Simulation summary

Ti4AlGeC2 (P-6m2), +2.4% biaxial strain in the (0001) plane, other dimensions held by PBEsol => D(E) averaged from about 0.2 eV below to about 0.2 eV above EF 0.395 states/eV per atom
Bi₂FeAlO₆ (P4/mmm) by PBEsol => D(E) averaged from about 0.2 eV below to about 0.2 eV above EF 0.333 states/eV per atom, spin polarisation in the vicinity of the Fermi level -58.60 %, largest on-site spin moment 2.156 μB
La₂AuCoSb₄ (P4̄m2) by WC => D(E) averaged from about 0.2 eV below to about 0.2 eV above EF 0.593 states/eV per atom, spin polarisation in the vicinity of the Fermi level -41.44 %, largest on-site spin moment 1.490 μB
TiWSi (P6̄2m) by RPBE => D(E) averaged from about 0.2 eV below to about 0.2 eV above EF 0.918 states/eV per atom